Calculated properties

Calculations on CeY2PuO8 in Pmmm with r2SCAN+U yield a Pu spin moment magnitude (with SOC) of 2.15 μB.
With r2SCAN+U, we obtain for LiMnTiO4 (lithium manganese titanium oxide) in C2/c an effective electron mass in the b direction of 1.6 m_0, an electron effective mass along an axis tilted 20 degrees from [101] of 2.4 m_0 and an electron effective mass along an axis tilted 4 degrees from [10−1] of 5.3 m_0.